Calculated properties

r2SCAN on r2SCAN+rVV10 geometries run on Si₃₆F₈O₆₈ model of FSG (SiOF) containing 7 atom % F, reaction Si-F + HBr → Si-Br + HF of one molecule with one Si-F bond, at one 1.59 Å bond picked for a low transition state, with the attacked Si bonded to 1 F and 3 O, and the leaving F to 1 Si (remark: not checked against measurements; the glass is a bond-switching model) finished: pre-reactive complex energy relative to the separated reactants (free molecule and empty glass) = 0.06 eV
rev-vdW-DF2 on r2SCAN+rVV10 geometries run on a-SiOCN (11 at.% H, Si₄₀O₄₀N₁₈C₁₀H₁₄ supercell), reaction Si-O + HF → Si-F + H-O of one molecule with one Si-O bond, at one 1.66 Å bond picked as typical, with the attacked Si bonded to 2 O, 1 N and 1 C, and the leaving O to 2 Si at an angle of 120° to the bond (remark: not checked against measurements; the glass is a bond-switching model) finished: pre-reactive complex energy relative to the separated reactants (free molecule and empty glass) = -0.42 eV
r2SCAN on r2SCAN+rVV10 geometries run on amorphous SiO₂ network averaging 1/6 OH group per Si atom (model stoichiometry Si₃₆O₇₅H₆), reaction Si-O + HF → Si-F + H-O of one molecule with one Si-O bond, at one 1.62 Å bond picked as typical, with the attacked Si bonded to 4 O, and the leaving O to 2 Si at an angle of 142° to the bond (remark: not checked against measurements; the glass is a bond-switching model) finished: pre-reactive complex energy relative to the separated reactants (free molecule and empty glass) = -0.48 eV
r2SCAN on r2SCAN+rVV10 geometries run on a-TiO₂, reaction Ti-O + NH3 → Ti-NH2 + H-O of one molecule with one Ti-O bond, at one 1.92 Å bond picked for a low transition state, with the attacked Ti bonded to 5 O, and the leaving O to 3 Ti at angles of 105° and 114° to the bond (remark: not checked against measurements; a learned potential made the glass; other bonds change too; the search is unsure in glasses with a metal) finished: pre-reactive complex energy relative to the separated reactants (free molecule and empty glass) = -0.25 eV
PBE0-D3(BJ) on r2SCAN+rVV10 geometries run on organosilica glass (SiCOH) with Si:CH3 = 3:1 (model composition Si₃₀C₁₀O₅₅H₃₀), reaction Si-O + HCl → Si-Cl + H-O of one molecule with one Si-O bond, at one 1.62 Å bond picked for a low transition state, with the attacked Si bonded to 4 O, and the leaving O to 2 Si at an angle of 122° to the bond (remark: not checked against measurements; the glass is a bond-switching model) finished: pre-reactive complex energy relative to the separated reactants (free molecule and empty glass) = -0.42 eV
rev-vdW-DF2 on r2SCAN+rVV10 geometries run on amorphous Si₅₂N₅₆H₁₆ (a model of Si-rich SiN:H at 13 at.% H concentration), reaction Si-N + NH3 → Si-NH2 + H-N of one molecule with one Si-N bond, at one 1.75 Å bond picked as typical, with the attacked Si bonded to 4 N, and the leaving N to 3 Si at angles of 118° and 127° to the bond (remark: not checked against measurements; the glass is a bond-switching model) finished: pre-reactive complex energy relative to the separated reactants (free molecule and empty glass) = -0.55 eV
r2SCAN+rVV10 run on a-Al₃O₃N, reaction Al-N + H2O → Al-OH + H-N of one molecule with one Al-N bond, at one 1.82 Å bond picked as typical, with the attacked Al bonded to 2 O and 2 N, and the leaving N to 4 Al at angles of 106°, 115° and 127° to the bond (remark: not checked against measurements; a learned potential made the glass; other bonds change too; the search is unsure in glasses with a metal) finished: pre-reactive complex energy relative to the separated reactants (free molecule and empty glass) = 0.30 eV
r2SCAN+rVV10 run on Si₃₂C₁₆O₄₈H₃₂ model of organosilicate glass (SiCOH) in which one bridge in four is CH₂, reaction Si-C + NH3 → Si-NH2 + H-C of one molecule with one Si-C bond, at one 1.84 Å bond picked for a low product, with the attacked Si bonded to 3 O and 1 C, and the leaving C to 2 H and 2 Si at angles of 106°, 111° and 117° to the bond (remark: not checked against measurements; the glass is a bond-switching model) finished: pre-reactive complex energy relative to the separated reactants (free molecule and empty glass) = -0.46 eV
rev-vdW-DF2 on r2SCAN+rVV10 geometries run on organosilicate glass (SiCOH) with two methyl groups to three Si (modelled as Si27C18O45H54), reaction Si-CH3 + HF → Si-F + CH4 of one molecule with one Si-CH3 bond, at one 1.83 Å bond picked for a low transition state, with the attacked Si bonded to 3 O and 1 C, and the leaving C to 3 H and 1 Si at angles of 109°, 110° and 113° to the bond (remark: not checked against measurements; the glass is a bond-switching model) finished: pre-reactive complex energy relative to the separated reactants (free molecule and empty glass) = -0.33 eV
PBE0-D3(BJ) on r2SCAN+rVV10 geometries run on low-density amorphous SiO₂, reaction Si-O + HF → Si-F + H-O of one molecule with one Si-O bond, at one 1.62 Å bond picked as typical, with the attacked Si bonded to 4 O, and the leaving O to 2 Si at an angle of 125° to the bond (remark: not checked against measurements; the glass is a bond-switching model) finished: pre-reactive complex energy relative to the separated reactants (free molecule and empty glass) = 0.03 eV
r2SCAN on r2SCAN+rVV10 geometries run on amorphous hydrogenated silicon carbonitride (a-SiCN:H) containing 39 at.% hydrogen (Si₃₆N₂₂C₂₈H₅₄ model), reaction Si-N + CH3OH → Si-OCH3 + H-N of one molecule with one Si-N bond, at one 1.77 Å bond picked for a low transition state, with the attacked Si bonded to 2 N and 2 C, and the leaving N to 1 H and 2 Si at angles of 116° and 118° to the bond (remark: not checked against measurements; the glass is a bond-switching model) finished: pre-reactive complex energy relative to the separated reactants (free molecule and empty glass) = -0.26 eV
r2SCAN+rVV10 run on amorphous HfSiO4, reaction Hf-O + HCl → Hf-Cl + H-O of one molecule with one Hf-O bond, at one 2.16 Å bond picked as typical, with the attacked Hf bonded to 7 O, and the leaving O to 1 Si and 2 Hf at angles of 91° and 137° to the bond (remark: not checked against measurements; a learned potential made the glass; the search is unsure in glasses with a metal) finished: pre-reactive complex energy relative to the separated reactants (free molecule and empty glass) = -0.01 eV
rev-vdW-DF2 on r2SCAN+rVV10 geometries run on amorphous Na2Si2O5, reaction Na-O + H2O → Na-OH + H-O of one molecule with one Na-O bond, at one 2.2 Å bond picked for a low transition state and for a low product, with the attacked Na bonded to 3 O, and the leaving O to 1 Si and 2 Na at angles of 87° and 145° to the bond (remark: not checked against measurements; a learned potential made the glass; other bonds change too; the search is unsure in glasses with a metal) finished: pre-reactive complex energy relative to the separated reactants (free molecule and empty glass) = -1.11 eV
rev-vdW-DF2 on r2SCAN+rVV10 geometries run on a-Si₂N₂O, reaction Si-N + HBr → Si-Br + H-N of one molecule with one Si-N bond, at one 1.72 Å bond picked for a low transition state, with the attacked Si bonded to 1 O and 3 N, and the leaving N to 3 Si at angles of 87° and 122° to the bond (remark: not checked against measurements; a learned potential made the glass) finished: pre-reactive complex energy relative to the separated reactants (free molecule and empty glass) = 0.48 eV
rev-vdW-DF2 on r2SCAN+rVV10 geometries run on a-BN (sp²), reaction B-N + NH3 → B-NH2 + H-N of one molecule with one B-N bond, at one 1.5 Å bond picked as typical, with the attacked B bonded to 3 N, and the leaving N to 3 B at angles of 114° and 115° to the bond (remark: not checked against measurements; the glass is a bond-switching model; other bonds change too) finished: pre-reactive complex energy relative to the separated reactants (free molecule and empty glass) = 0.18 eV
r2SCAN on r2SCAN+rVV10 geometries run on amorphous HfAl2O5, reaction Al-O + H2O → Al-OH + H-O of one molecule with one Al-O bond, at one 1.71 Å bond picked for a low transition state, with the attacked Al bonded to 4 O, and the leaving O to 2 Al and 1 Hf at angles of 123° and 128° to the bond (remark: not checked against measurements; a learned potential made the glass; other bonds change too; the search is unsure in glasses with a metal) finished: pre-reactive complex energy relative to the separated reactants (free molecule and empty glass) = -0.20 eV
r2SCAN on r2SCAN+rVV10 geometries run on a-Hf₂Si₂O₅N₂, reaction Si-N + NH3 → Si-NH2 + H-N of one molecule with one Si-N bond, at one 1.78 Å bond picked for a low transition state, with the attacked Si bonded to 2 O and 2 N, and the leaving N to 1 Si and 3 Hf at angles of 98°, 112° and 136° to the bond (remark: not checked against measurements; a learned potential made the glass; other bonds change too; the search is unsure in glasses with a metal) finished: pre-reactive complex energy relative to the separated reactants (free molecule and empty glass) = -0.27 eV
rev-vdW-DF2 on r2SCAN+rVV10 geometries run on a-SiN:H ([H] = 20 at.%, cell composition Si₄₄N₆₂H₂₆), reaction Si-N + H2 → Si-H + H-N of one molecule with one Si-N bond, at one 1.8 Å bond picked as typical, with the attacked Si bonded to 4 N, and the leaving N to 3 Si at angles of 113° and 140° to the bond (remark: not checked against measurements; the glass is a bond-switching model) finished: pre-reactive complex energy relative to the separated reactants (free molecule and empty glass) = 0.10 eV
PBE0-D3(BJ) on r2SCAN+rVV10 geometries run on borophosphosilicate glass with three B and two P to 14 Si (modelled as Si28B6P4O75), reaction P=O + H2O → P(OH)-OH of one molecule with one P=O bond, at one 1.46 Å bond picked for a low product, with the attacked P bonded to 4 O, and the double bond's O to 1 P (remark: not checked against measurements; the glass is a bond-switching model; other bonds change too) finished: pre-reactive complex energy relative to the separated reactants (free molecule and empty glass) = -1.00 eV
PBE0-D3(BJ) on r2SCAN+rVV10 geometries run on phosphosilicate glass with one P to eight Si (modelled as Si32P4O74), reaction Si-O + H2 → Si-H + H-O of one molecule with one Si-O bond, at one 1.63 Å bond picked for a low transition state, with the attacked Si bonded to 4 O, and the leaving O to 2 Si at an angle of 127° to the bond (remark: not checked against measurements; the glass is a bond-switching model) finished: pre-reactive complex energy relative to the separated reactants (free molecule and empty glass) = -0.13 eV
rev-vdW-DF2 on r2SCAN+rVV10 geometries run on amorphous silicon oxycarbide with 9% C and no H (modelled as Si42C10O64), reaction Si-O + HCl → Si-Cl + H-O of one molecule with one Si-O bond, at one 1.65 Å bond picked for a low transition state, with the attacked Si bonded to 3 O and 1 C, and the leaving O to 2 Si at an angle of 92° to the bond (remark: not checked against measurements; the glass is a bond-switching model) finished: pre-reactive complex energy relative to the separated reactants (free molecule and empty glass) = -0.51 eV
r2SCAN+rVV10 run on hydrogenated amorphous silicon carbide (SiC:H) with 42% H (modelled as Si40C44H60), reaction Si-Si + H2O → Si-OH + H-Si of one molecule with one Si-Si bond, at one 2.49 Å bond picked for a low product, with the attacked Si bonded to 1 H, 2 C and 1 Si, and the leaving Si to 3 C and 1 Si at angles of 98°, 107° and 135° to the bond (remark: not checked against measurements; the glass is a bond-switching model) finished: pre-reactive complex energy relative to the separated reactants (free molecule and empty glass) = -0.29 eV
r2SCAN on r2SCAN+rVV10 geometries run on a-Nb₂O₅, reaction Nb-O + H2O → Nb-OH + H-O of one molecule with one Nb-O bond, at one 1.86 Å bond picked for a low transition state and for a low product, with the attacked Nb bonded to 5 O, and the leaving O to 2 Nb at an angle of 110° to the bond (remark: not checked against measurements; a learned potential made the glass; other bonds change too; the search is unsure in glasses with a metal; counted from a lower form of the glass) finished: pre-reactive complex energy relative to the separated reactants (free molecule and empty glass) = -0.86 eV
PBE0-D3(BJ) on r2SCAN+rVV10 geometries run on a-ZrO₂, reaction Zr-O + H2O → Zr-OH + H-O of one molecule with one Zr-O bond, at one 2.01 Å bond picked for a low transition state, with the attacked Zr bonded to 7 O, and the leaving O to 2 Zr at an angle of 150° to the bond (remark: not checked against measurements; a learned potential made the glass; other bonds change too; the search is unsure in glasses with a metal) finished: pre-reactive complex energy relative to the separated reactants (free molecule and empty glass) = -0.35 eV
r2SCAN+rVV10 run on amorphous AlN, reaction Al-N + NH3 → Al-NH2 + H-N of one molecule with one Al-N bond, at one 1.9 Å bond picked as typical, with the attacked Al bonded to 4 N, and the leaving N to 4 Al at angles of 112°, 116° and 121° to the bond (remark: not checked against measurements; a learned potential made the glass; other bonds change too; the search is unsure in glasses with a metal) finished: pre-reactive complex energy relative to the separated reactants (free molecule and empty glass) = 4.06 eV
r2SCAN+rVV10 run on a-CaMgSi₂O₆, reaction Si-O + H2O → Si-OH + H-O of one molecule with one Si-O bond, at one 1.91 Å bond picked for a low product, with the attacked Si bonded to 5 O, and the leaving O to 2 Si and 1 Mg at angles of 93° and 138° to the bond (remark: not checked against measurements; a learned potential made the glass; other bonds change too; the search is unsure in glasses with a metal) finished: pre-reactive complex energy relative to the separated reactants (free molecule and empty glass) = -0.67 eV
PBE0-D3(BJ) on r2SCAN+rVV10 geometries run on amorphous SiOₓ with x = 1.75 (modelled as Si40O70), reaction Si-Si + H2O → Si-OH + H-Si of one molecule with one Si-Si bond, at one 2.32 Å bond picked for a low transition state and as typical, with the attacked Si bonded to 3 O and 1 Si, and the leaving Si to 3 O and 1 Si at angles of 103°, 111° and 119° to the bond (remark: not checked against measurements; the glass is a bond-switching model) finished: pre-reactive complex energy relative to the separated reactants (free molecule and empty glass) = -0.42 eV
rev-vdW-DF2 on r2SCAN+rVV10 geometries run on a-SiBCN (8 at.% H, Si₂₈B₂₄N₅₄C₈H₁₀ supercell), reaction B-C + NH3 → B-NH2 + H-C of one molecule with one B-C bond, at one 1.55 Å bond picked as typical, with the attacked B bonded to 2 N and 1 C, and the leaving C to 2 B and 2 Si at angles of 99°, 111° and 118° to the bond (remark: not checked against measurements; the glass is a bond-switching model; other bonds change too; this glass's gap and easiest reactions may be those of defects) finished: pre-reactive complex energy relative to the separated reactants (free molecule and empty glass) = -1.32 eV
r2SCAN on r2SCAN+rVV10 geometries run on carbon-doped oxide (SiCOH) with one CH3 per Si (amorphous Si₂₂C₂₂O₃₃H₆₆ model), reaction Si-O + HF → Si-F + H-O of one molecule with one Si-O bond, at one 1.64 Å bond picked for a low transition state, with the attacked Si bonded to 2 O and 2 C, and the leaving O to 2 Si at an angle of 137° to the bond (remark: not checked against measurements; the glass is a bond-switching model) finished: pre-reactive complex energy relative to the separated reactants (free molecule and empty glass) = -0.38 eV
PBE0-D3(BJ) on r2SCAN+rVV10 geometries run on a-Al₂O₃, reaction Al-O + H2 → Al-H + H-O of one molecule with one Al-O bond, at one 1.83 Å bond picked for a low transition state and for a low product, with the attacked Al bonded to 5 O, and the leaving O to 3 Al at angles of 118° and 148° to the bond (remark: not checked against measurements; a learned potential made the glass; other bonds change too; the search is unsure in glasses with a metal; includes a lasting rearrangement of the glass) finished: pre-reactive complex energy relative to the separated reactants (free molecule and empty glass) = 0.16 eV
rev-vdW-DF2 on r2SCAN+rVV10 geometries run on glassy SiO_x at x = 1.5 (Si₄₄O₆₆ structural model), reaction Si-Si + NH3 → Si-NH2 + H-Si of one molecule with one Si-Si bond, at one 2.29 Å bond picked as typical, with the attacked Si bonded to 2 O and 2 Si, and the leaving Si to 1 O and 3 Si at angles of 101°, 104° and 110° to the bond (remark: not checked against measurements; the glass is a bond-switching model) finished: pre-reactive complex energy relative to the separated reactants (free molecule and empty glass) = -0.58 eV
r2SCAN on r2SCAN+rVV10 geometries run on a-InGaZnO₄, reaction Ga-O + H2 → Ga-H + H-O of one molecule with one Ga-O bond, at one 2.13 Å bond picked for a low transition state, with the attacked Ga bonded to 5 O, and the leaving O to 2 Zn, 1 In and 1 Ga at angles of 93°, 121° and 129° to the bond (remark: not checked against measurements; a learned potential made the glass; the search is unsure in glasses with a metal) finished: pre-reactive complex energy relative to the separated reactants (free molecule and empty glass) = 0.64 eV